hybrid DFT (HSE06) run on Co₂RhLa₆ (No. 162) (remark: doubtful: it includes the strain energy of another functional's geometry) finished: heat of formation = -0.1 eV/atom